{"compound": "AlN", "space_group": "P63mc", "system": "brittle cleavage along a (10-10) sheet of S solutes occupying N lattice sites, wurtzite structure, 1.62 S per nm² or 1 per 4 primitive cells of the plane, neutral cell, cut between atomic planes 1.79 Å apart, with Al and N outermost on both sides", "method": "r2SCAN+rVV10 on r2SCAN geometries", "remark": "not checked against measurements; may depend on the slab's thickness", "change in relaxed work of separation per S atom (bulk-to-surface segregation energy, negative if embrittling) [eV]": -4.29, "relative change in relaxed work of separation with respect to the pure crystal [%]": -21.2, "energy per unit cross-sectional area to cleave into two relaxed surfaces [J/m2]": 4.13}